First-principles data

rev-vdW-DF2 run on α-cristobalite SiO2(101) surface with 4.9 single silanol groups per nm², band of the O-H stretch of hydrogen-bonded OH bonded to Si (one mode per cell) at the reacting site after the step O-HfI3* + NH3 → O-HfI2(NH2)* + HI (earlier: HfI4 binds at O-H and loses I as HI), in-plane cell area of 1.6 nm² (remark: such values missed their lab check in r2SCAN+rVV10; the product may have lower forms) finished: harmonic wavenumber = 2987 cm-1
PBEsol run on Si(110) covered with hydrogen except at the reacting site, band of the antisymmetric deformation of GeH3 bonded to Ge (2 modes per cell) at the reacting site after the step GeH4(g) → GeH3* + H* (at two bonded surface atoms (bare Ge and bare Ge)), in-plane cell area of 1.3 nm² (remark: the product may have lower forms) finished: harmonic wavenumber (intensity-weighted mean) = 835 cm-1
r²SCAN+rVV10 run on amorphous InGaZnO4 surface carrying 6.9 × 10¹⁴ OH/cm², band of the O-H stretch of weakly hydrogen-bonded OH bonded to two Zn (one mode per cell) at the reacting site after the step O-AlCl2* + H2O → O-AlCl(OH)* + HCl (earlier: AlCl3 monomer binds at O-H and loses Cl as HCl), in-plane cell area of 1.2 nm² (remark: such values missed their lab check in r2SCAN+rVV10; one small patch, and a learned potential made the glass; noisy force constants; the product may have lower forms) finished: harmonic wavenumber = 3733 cm-1, harmonic wavenumber with D in place of H = 2718 cm-1
r²SCAN+rVV10 run on Mo(110) with 0.5 ML O in threefold hollows, (2×1), band of the N-H stretch of NH bonded to two Mo and N (one mode per cell) at the reacting site after the step N2H4 → NHNH2* + H* (N2H4 dissociates at a bond to H), in-plane cell area of 1.1 nm² (remark: such values missed their lab check in r2SCAN+rVV10; the product may have lower forms) finished: harmonic wavenumber = 3384 cm-1, anharmonic wavenumber (Morse estimate) = 3211 cm-1, harmonic wavenumber with D in place of H = 2476 cm-1
r²SCAN run on monoclinic zirconia, Si–Si defect pair (Si_Zr–Si_Zr), charge 0, C1 symmetry, local vibrational mode: the highest of 3 (remark: its lab check passed, but had no case like this) finished: harmonic wavenumber = 907 cm-1, harmonic wavenumber (72-site cell, one k-point) = 920 cm-1, harmonic wavenumber (³⁰Si in place of ²⁸Si at both of the defect's Si) = 894 cm-1
r²SCAN run on hexagonal gallium nitride, B–vacancy defect pair (B_Ga–V_Ga), charge -1, C1 symmetry, local vibrational mode: the 2nd highest of 6 found about its light atoms (remark: may lie within the host's longitudinal optical band) finished: harmonic wavenumber = 762 cm-1
PBEsol run on hydroxylated monoclinic HfO2(-111) slab carrying 2.3 bridging and 2.3 terminal OH groups per square nanometer, band of the antisymmetric Hf-O stretch of O bonded to four Hf (one mode per cell) at the reacting site before the step O-H* + O-Hf(OH)3* → (O)2Hf(OH)2* + H2O (earlier: HfCl4 binds at O-H and loses Cl as HCl, then H2O replaces the grafted group's Cl with OH, releasing HCl (three times)), in-plane cell area of 1.3 nm² (remark: such values missed their lab check in r2SCAN+rVV10; less sure, as it couples to atoms that were held) finished: harmonic wavenumber = 516 cm-1
PBEsol run on bare Ru(0001), band of the antisymmetric C-H stretch of CH3 bonded to C (4 modes per cell) at the reacting site after the step ZnEt* → Zn* + Et* (earlier: ZnEt2 dissociates at its bond to Et), 1.0 nm² cell (remark: such values missed their lab check in r2SCAN+rVV10; the product may have lower forms) finished: harmonic wavenumber (intensity-weighted mean) = 3001 cm-1
PBEsol run on (0001) surface of β-Si3N4 bearing 6.0 NH2 and 6.0 NH per square nanometer, band of the N-C stretch of CH3 bonded to N (mixed with the C-C stretch of CH3 bonded to C; the lower in wavenumber of 2 such; one mode per cell) at the reacting site before the step N-Hf(NH2)(NEtMe)2* + NH3 → N-Hf(NH2)2(NEtMe)* + HNEtMe (earlier: Hf(NEtMe)4 binds at N-H and loses NEtMe as HNEtMe, then NH3 replaces the grafted group's NEtMe with NH2, releasing HNEtMe), in-plane cell area of 1.5 nm² (remark: such values missed their lab check in r2SCAN+rVV10) finished: harmonic wavenumber = 996 cm-1
PBEsol run on clean germanium (100) surface with p(2×2) dimer buckling, band of the antisymmetric deformation of CH3 bonded to N (mixed with the umbrella of CH3 bonded to N; 16 modes per cell) at the reacting site after the step Hf(NMe2)4 → Hf(NMe2)3* + NMe2*, in-plane cell area of 1.3 nm² (remark: another conformer than in r2SCAN+rVV10; the product may have lower forms) finished: harmonic wavenumber (intensity-weighted mean) = 1394 cm-1
r²SCAN+rVV10 run on hydroxylated MgO(111), with 13.1 bridging OH per nm², band of the umbrella of CH3 bonded to N (6 modes per cell) at the reacting site after the step O-H* + Hf(NMe2)4 → O-Hf(NMe2)3* + HNMe2, 0.9 nm² cell (remark: such values missed their lab check in r2SCAN+rVV10; the product may have lower forms) finished: harmonic wavenumber (intensity-weighted mean) = 1426 cm-1, harmonic wavenumber with D in place of H = 1060 cm-1
PBEsol at r²SCAN's lattice run on wurtzite beryllium oxide, F–H defect pair (F_O–H_i), charge 0, Cs symmetry, local vibrational mode: the highest of 3, an asymmetric Be-H-Be stretch (remark: rough, as the stretch pulls hard on its neighbours) finished: harmonic wavenumber = 2398 cm-1